| Compound | Space group | Theory | Harmonic average of the effective mass of holes over crystal directions [m0] | Largest single-site spin moment (m_max) [μB] |
|---|---|---|---|---|
| MgCr2SnO6 | R3, rhombohedral | DFT-HSE06 | 2.627 | 2.632 |